{"compound": "Sr3Mg2Sb4", "space_group": "C2/m", "method": "r2SCAN+rVV10", "remark": "only rough, in a semimetal", "E_p,mid/E_p,max of the three principal plasma energies": 0.79}
{"compound": "Sc2SbTe", "space_group": "R-3m", "method": "DFT (r2SCAN)", "E_p,mid/E_p,max of the three principal plasma energies": 1, "integrated solar absorptance A_sol of an optically flat surface [%]": 60, "T_vis (daylight, 10 nm thick film) [%]": 42, "localized surface plasmon resonance quality factor −ε_1/ε_2 at 800 nm": 0.00, "reflectivity at 800 nm [%]": 32, "variation of reflectance R with polarisation at 800 nm [points]": 1}
{"compound": "Fe4CaSb12(110) slab", "space_group": "Im-3", "method": "DFT (r2SCAN)", "E_vac − E_F [eV]": 4.49}
{"compound": "chalcopyrite GaAgTe2", "method": "DFT (r2SCAN)", "ion-clamped dielectric constant": 9.92, "observed": "electronic permittivity 11 (chalcopyrite, along c)"}